Computed values

Compound	Symmetry	Method	Heat of formation [eV per atom]	measured
L10 VPt	-	r2SCAN+rVV10	-0.63	-
zinc monoxide	P4₂/mnm	r2SCAN+rVV10	-1.63	ZnO (P63mc): formation enthalpy -348 kJ/mol (298 K)